When MgHg2Cd2Te5 in Cm (window: 120 400) is calculated with r²SCAN (remark: with a line 95% as strong at 128 cm⁻¹), the position of the strongest Raman peak between 120 and 400 cm⁻¹ is 150 cm⁻¹.
When Co₅Al₆ in P3̄m1, trigonal is calculated with r²SCAN, the magnetic moment is 0.00 Bohr magnetons per atom.
We ran HSE on Bi4MgO9 in P2/c and found that its lattice thermal conductivity along the a axis at 300 K from the Boltzmann transport equation with HSE06 is 1.10 W/(m K), its κL along b at 300 K (BTE, HSE06) is 1.22 W/(m K), its κL,c (300 K, BTE, HSE06) is 1.38 W/(m K), its Λ50 at 300 K (phonon BTE, HSE06) is 3.4 nm, its average isotopically pure lattice thermal conductivity at 300 K (BTE, HSE06) is 1.23 W/(m K) and its four-phonon scattering fraction for heat-carrying phonons at 300 K (BTE, HSE06) is 12.5 %.
When the Ba₃Ag₃Cd₈ (123) surface in Immm, orthorhombic is calculated with r²SCAN, the work function Φ is 3.06 eV.
We ran G₀W₀@PBEsol on L12 TiIr3 in Pm-3m (start: PBEsol) and found that its G0W0/PBEsol hot-electron lifetime at 2 eV is 14.7 fs, its electron inelastic mean free path at 2 eV (G0W0 on top of PBEsol) is 4.5 nm, its PBEsol+G0W0 quasiparticle lifetime of holes 2 eV below the Fermi level is 5.1 fs, its inelastic mean free path λh for holes at 2 eV from one-shot GW with a PBEsol starting point is 1.9 nm and its electron inelastic mean free path at 5 eV (G0W0 on top of PBEsol) is 1.2 nm.
When Nb₄CoSi in P4/mcc, tetragonal is calculated with isotropic Eliashberg theory in r²SCAN, the Tc (iso. Eliashberg, r2SCAN, incl. any SOC correction) is 6.2 K.
We ran G₀W₀@r²SCAN on Mn5Si3-type Y₅Si₃ and found that its G0W0 electron lifetime at 2 eV is 4.3 fs, its G0W0 electron inelastic mean free path at 2 eV is 1.1 nm, its G0W0 electron inelastic mean free path at 5 eV is 0.3 nm, its inelastic lifetime τ of 2 eV holes in the G0W0 approximation is 4.7 fs and its hole λ_inel (2 eV, G₀W₀) is 1.0 nm.
We ran r²SCANh on Mg₂Mo₃O₈ in P6₃mc, hexagonal and found that its calculated bandgap is 2.78 eV.
When AuSn5As4 in I4/mmm is calculated with Eliashberg theory (on r²SCAN's linear response, with PBEsol's spin-orbit correction), the intrinsic coherence length ξ0 (r²SCAN, SOC-corrected where applicable) is 146 nm, the r2SCAN λ⟨ω²⟩ with spin-orbit correction where applied is 133 meV² and the logarithmic average phonon frequency ω_log in r2SCAN, including any spin-orbit correction is 11.3 meV.
We ran derived from displacements and Berry phases for the dielectric response (r²SCAN+U) on Mn₅V₄O₁₂ in C2/c, monoclinic and found that its lowest IR-active phonon frequency is 88 cm⁻¹.
When orthorhombic V₂O₅ in Pmmn, orthorhombic is calculated with r²SCAN+U, the calculated Kane energy EP of the lowest direct interband transition is 0.00 eV, the calculated absorption onset relative to the band gap is 0.42 eV, the birefringence Δn at 589 nm is 0.207 and the refractive index at 589 nm is 2.62. When V2O5 (Pmmn) is measured, the refractive index is 2.42.
We ran Boltzmann equation in r²SCAN on ringwoodite (Mg₂SiO₄) (temperature: 300, grain: 50) and found that its average lattice thermal conductivity at 300 K from the Boltzmann transport equation with r2SCAN is 33.36 W/(m K), its lattice thermal conductivity along the least conductive direction at 300 K (BTE, r2SCAN) is 33.36 W/(m K), its anisotropy factor κ_lat(max)/κ_lat(min) at T = 300 K from the BTE with the r2SCAN meta-GGA is 1.00, its average phonon broadening relative to mode frequency at 300 K from the BTE with the r2SCAN functional is 0.79 %, its off-diagonal share of the lattice thermal conductivity at 300 K from r2SCAN Boltzmann transport is 1.96 % and its average lattice thermal conductivity at 300 K for a grain size of 50 nm (r2SCAN) is 15.0 W/(m K). Measurements on Mg2SiO4 (Pnma) find a thermal conductivity of 3.4 W/(m K) (ceramic, 298 K, sintered, bulk density 2.8 g/cm3).
We ran PBEsol, with HSE06's band energies on MgCd₃S₄ in P4̄3m, cubic and found that its ambipolar carrier mobility is 41 cm²/(V s).
When the (0001) surface of Nb2VC2 in R3m is calculated with r²SCAN, the surface energy per unit area is 2.30 J/m².
When Tb2PbTe in I41/amd is calculated with HSE, the V/N is 30.4 Å³ per atom.
When Zr₄Zn₂O in C2/m, monoclinic is calculated with r²SCAN, the ρph(300 K) along the best-conducting direction (r2SCAN) is 49.43 μΩ·cm.